First-principles data

Crystal & Symmetry & Theory & Remark & Result \\
\hline
In3 Pu1 & P4/mmm, tetragonal & PBEsol+SOC & not the ground state & density of states N(E) averaged over approximately E$_{F}$ ± 0.4 eV 1.605 states/eV per atom; maximum spin magnetic moment on a single atom 4.790 μB; largest magnitude of the atomic orbital moment μ$_{L}$ 2.731 μB \\
C1 Ge1 Si2 & Cm, monoclinic & DFT (LDA) & - & density of states N(E) averaged over approximately E$_{F}$ ± 0.4 eV 0.116 states/eV per atom \\